{"formula": "theta-Al2O3", "case": "(1 0 0) surface, 5.8-Å-thick slab", "xc": "DFT-PBE", "surface energy γ [J/m2]": 0.55, "lab value": "Al2O3 (phase not stated): mean surface energy = 0.905 J/m² (polycrystal)"}
{"formula": "β-SbO2", "sg": "#15", "case": "(0 0 1) surface, 6.5-Å-thick slab", "xc": "DFT-PBEsol", "remark": "doubtful: the cells may differ in a second way, such as a distortion that only some of them made, so their differences needn't come from the stated change", "surface energy γ [J/m2]": 1.54}
{"formula": "Re2AlB2", "sg": "#65", "case": "(1 1 0) surface, 11.7-Å-thick slab", "xc": "PET-MAD-S 1.6 (machine-learned potential)", "surface energy γ [J/m2]": 2.89}
{"formula": "GaAlNP", "sg": "#160", "case": "(11-20) surface, 7.0-Å-thick slab", "xc": "DFT-r2SCAN", "remark": "doubtful: it includes the strain energy of another functional's geometry", "surface energy γ [J/m2]": 0.50}